First-principles data

| Compound | Case | Method | Remark | k∥-conserving fraction of electron reflection | Probability of electron reflection into another band |
|---|---|---|---|---|---|
| adatom-roughened NiAl(110) (CsCl prototype, host atoms on random lattice sites, θ = 0.75 ML) | 2-sample average, 93 Å² lateral cell | DFT (r2SCAN) | not checked against measurements | 0.36 | 0.11 |
| fcc rhodium (100) surface with one adsorbed chlorine atom per cell | surface unit cell of area 116 Å² | DFT (r2SCAN) | not checked against measurements | 0.77 | 0.30 |
| bare, flat (100) face of bcc tungsten | surface unit cell of area 161 Å² | DFT (r2SCAN) | not checked against measurements; the bare face reconstructs in this cell | 0.94 | 0.28 |
| Si-terminated MnP-type NiSi(001) with 15.6 O atoms per nm², deposited at random and annealed | averaged over 2 configurations, as-cleaved spacing of 0.59 Å between the top layer and the next (Ni) layer, 103 Å² surface cell | DFT (r2SCAN) | not checked against measurements; the bare face reconstructs in this cell | 0.53 | 0.38 |
| Si-terminated fluorite CoSi2(111) with a flat, clean surface | cut with its top layer 0.77 Å above the next (Co) layer, 147 Å² surface cell | DFT (r2SCAN) | not checked against measurements | 1 | 0.47 |
| fcc Al(100) with a flat, clean surface | 128 Å² surface cell | DFT (r2SCAN) | not checked against measurements | 1 | 0.00 |
| H/Al3Li(111) (L1_2, 1 adatom/cell) | surface unit cell of area 111 Å² | DFT (r2SCAN) | not checked against measurements | 0.81 | 0.37 |
| D513 Cu2Al3(11-20) roughened by a half-monolayer strip of its own atoms between two straight steps | step edges separated by terraces of approximately 14.2 Å, cell area in the surface plane 142 Å² | DFT (r2SCAN) | not checked against measurements | 0.56 | 0.18 |